Crystal, Case, Theory, Remark, Adsorption energy before reaction (negative if bound) [eV], Reaction energy (from the separated reactants to the separated products) [eV]
H/Si(111) at a coverage of one H on every top-layer Si atom, "etch step (*Si)GeBr3 + Br2(g) → *SiBr + GeBr4(g) (Br2 breaking the last Ge-Si back bond), supercell cross-section 1.15 nm²", r2SCAN+rVV10, not checked against measurements, -0.39, -1.96